MoWO₄, ultrathin sheet; LAK (remark: doubtful: it includes the strain energy of another functional's geometry); formation enthalpy: -2.01 eV per atom
Sn₄GeSi₃ in #25; PET-OMat-S (machine-learned potential); formation enthalpy: 0.13 eV per atom
TiHfN₂ in #187; RPBE (remark: doubtful: it includes the strain energy of another functional's geometry); formation enthalpy: -1.41 eV per atom
Ti₃Nb₂N₅ in #139; DFT-r2SCAN; formation enthalpy: -1.65 eV per atom
Al₂PAs in #166; SevenNet-l3i5 (machine-learned potential); formation enthalpy: -0.28 eV per atom
InAlO3 in P63/mmc; PBE+D3(BJ); formation enthalpy: -2.31 eV per atom
Ga₅InAs₅Sb in #156; DFT-PBE; formation enthalpy: -0.27 eV per atom
tetragonal Ruddlesden–Popper La-4310; DFT-PBEsol; formation enthalpy: -2.49 eV per atom
Zr₂LiS₄ in #12; DFT-PBEsol; formation enthalpy: -1.64 eV per atom
WMoS4 in Pm; DFT-PBEsol (remark: doubtful: it includes the strain energy of another functional's geometry); formation enthalpy: -0.92 eV per atom
elpasolite Cs2LiLaCl6 in Fm-3m; BLYP; formation enthalpy: -2.41 eV per atom
Ag4AuCuSn2 in Amm2; DFT (LDA); formation enthalpy: 0.00 eV per atom
CuMn₃O₄ in #166; DFT-PBEsol; formation enthalpy: -1.10 eV per atom
NbTa₃O₁₀ in #6; DFT-r2SCAN (remark: doubtful: it includes the strain energy of another functional's geometry); formation enthalpy: -3.02 eV per atom
Ga₃PtPr in #119; DFT-PBEsol; formation enthalpy: -0.70 eV per atom
Nb₂CSi in #166; DFT-PBE; formation enthalpy: -0.45 eV per atom
Cd4Zn2SSe5 in P3m1; DFT-r2SCAN; formation enthalpy: -0.77 eV per atom
InGaPSb in R3m; PBE+D3(BJ); formation enthalpy: -0.05 eV per atom
Zn2Pb2As3P in R3m; DFT-PBEsol; formation enthalpy: 0.05 eV per atom
Ru₂Hf₃ in #176; RPBE (remark: doubtful: it includes the strain energy of another functional's geometry); formation enthalpy: -0.20 eV per atom
GaAl₂NSb₂ in #156; PET-OMat-S (machine-learned potential); formation enthalpy: 0.08 eV per atom
tantalum(IV) selenide in #166; r2SCAN+rVV10 (remark: doubtful: it includes the strain energy of another functional's geometry); formation enthalpy: -0.89 eV per atom
Ru₃PdSi₄ in #38; DFT-PBE (remark: doubtful: it includes the strain energy of another functional's geometry); formation enthalpy: -0.44 eV per atom
Sn15C in Amm2; SCAN (remark: doubtful: it includes the strain energy of another functional's geometry); formation enthalpy: 0.22 eV per atom